Computed values

crystal & space group & theory & remark & result \\
\hline
CuPd2S4 & Fd-3m & r2SCAN & - & unscreened Drude ħω_p 3.09 eV; lowest plasmon frequency 20.55 eV; solar energy absorption of an opaque layer 48 %; visible transmittance T_vis at a film thickness of 10 nm 21 %; absorptive part ε2 of the interband dielectric function averaged from 800 to 2500 nm 14 \\
CaPdAu3 & Cmcm & r2SCAN & - & mean atomic volume 20.1 Å^3/atom \\
AgGa5Se8 & P-42m & r²SCAN with spin–orbit coupling & - & valence-band spin-splitting energy 0.00 meV; conduction-electron spin splitting 0.00 meV; CB spin-splitting coefficient α 0.09 eV Å \\
VNi4Zn3 & P4/mmm & r2SCAN & - & Bader volume averaged over V sites 10.1 Å³; Bader volume averaged over Ni sites 12.3 Å³; Bader volume averaged over Zn sites 11.1 Å³ \\
ordered BaIn1.5Ga2.5 & P-4m2 & r2SCAN & - & spectral width of the hyperbolic regime 0.00 eV; absorptive part ε2 of the interband dielectric function averaged from 800 to 2500 nm 33 \\
Sc2TiSe4 & C2/m & r2SCAN & - & Sc 3d orbital occupancy per atom 1.7; Ti 3d orbital occupancy per atom 2.8; DOS-weighted average of E − E_VBM over occupied Ti 3d states -1.93 eV; Se 4p orbital occupancy per atom 4.7; DOS-weighted average of E − E_VBM over occupied Se 4p states -3.66 eV \\
CaRhIrGe2 & I-4m2 & r2SCAN & - & Ca 3d PDOS at EF (states/eV/Ca atom) 0.18; Rh 4d PDOS at EF (states/eV/Rh atom) 0.25; Ir 5d PDOS at EF (states/eV/Ir atom) 0.26; Ge 4s PDOS at EF (states/eV/Ge atom) 0.033; Ge 4p PDOS at EF (states/eV/Ge atom) 0.18 \\
Fe3Pd12Cu & P4/mmm & r2SCAN & - & E_form -0.13 eV atom⁻¹ \\
C7H9N3O2 & P-1 & r²SCAN+rVV10 & - & energy spacing of the two uppermost valence bands 0.07 eV \\
Mn5Si2O10 & P21/c & r²SCAN+U shifted to the HSE06 gap & - & n(0) 1.93; ε∞ 3.72; RI at 589 nm 2.01; Δn (long-wavelength limit) 0.073; 589 nm birefringence 0.077; Abbe's number 10 \\
Y2RhCu3 & Fmmm & r2SCAN & - & small-sphere absorption in water over the 400–700 nm range 16 μm²/μm³; small-sphere absorption in water over the 700–1350 nm range 6.0 μm²/μm³ \\
CsGaUO2(PO4)2 & P-1 & r2SCAN & - & energy spacing of the two uppermost valence bands 0.13 eV \\
Y4AuZn3 & P4/mmm & r2SCAN & - & Bader volume averaged over Y sites 17.1 Å³; Bader volume averaged over Au sites 31.3 Å³; Bader volume averaged over Zn sites 27.4 Å³ \\
Y2NiAg & Amm2 & r2SCAN & - & ε″ (interband, 0.5 eV) 53; ε″ (interband, 0.75 eV) 57; ε″ (interband, 1 eV) 33; ε″ (interband, 1.25 eV) 26; ε″ (interband, 1.5 eV) 20; ε″ (interband, 2 eV) 17 \\
Ni3Zn2Si & Cmmm & r2SCAN & - & Bader volume averaged over Ni sites 11.7 Å³; Bader volume averaged over Zn sites 11.2 Å³; Bader volume averaged over Si sites 10.7 Å³ \\
HfCoIrGa & F-43m & r2SCAN & - & Hf 5d PDOS at EF (states/eV/Hf atom) 0.29; Co 3d PDOS at EF (states/eV/Co atom) 0.25; Ir 5d PDOS at EF (states/eV/Ir atom) 0.24; Ga 4s PDOS at EF (states/eV/Ga atom) 0.021; Ga 4p PDOS at EF (states/eV/Ga atom) 0.20 \\
Y3In3TiSe8 & R-3m & r²SCAN+rVV10 & - & Y 4d PDOS at EF (states/eV/Y atom) 0.052; In 5s PDOS at EF (states/eV/In atom) 0.019; In 5p PDOS at EF (states/eV/In atom) 0.011; Ti 3d PDOS at EF (states/eV/Ti atom) 0.63; Se 4p PDOS at EF (states/eV/Se atom) 0.019 \\
Ba3Sc2WO9 & P-3m1 & r2SCAN & - & m* of holes parallel to the (001) plane 1.8 mₑ; hole effective mass along [001] 5.4 mₑ \\
Pb4SiO4Br4 & P21/c & r2SCAN & - & Si–O nearest-neighbor distance 1.63 Å; Pb–O nearest-neighbor distance 2.30 Å; Pb–Br nearest-neighbor distance 2.97 Å \\
Sm2ZrS5 & Pnma & r²SCAN shifted to the HSE06 gap & 4f levels left out & calculated absorption edge offset above Eg 0.57 eV; direct optical absorption onset E_onset at 10 μm⁻¹ 2.99 eV; α_dir(589 nm) 0.12 per μm; photovoltaic efficiency limit of a 0.5 μm film from direct optical transitions 11.8 % \\
Tl2BaTcBr8 & P2/m & r²SCAN+rVV10 shifted to the HSE06 gap & - & n(0) 2.19; ε∞ 4.80; RI at 589 nm 2.71; Δn (long-wavelength limit) 0.198; 589 nm birefringence 0.797; direct optical absorption onset E_onset at 1 μm⁻¹ 1.98 eV \\
Ag3Ni2RhO6 & C2/m & r²SCAN+U & - & Ni atomic magnetic moment μ(Ni) 1.53 μ_B; Rh atomic magnetic moment μ(Rh) -0.52 μ_B \\
Sc2Ga2Al & Fdd2 & r2SCAN & - & stiffness coefficient c44 58.3 GPa; stiffness coefficient c55 62.3 GPa; stiffness coefficient c66 45.9 GPa \\
ScCo2RhC & P4/mmm & r2SCAN & - & density of electronic states at εF 0.19 per eV per atom \\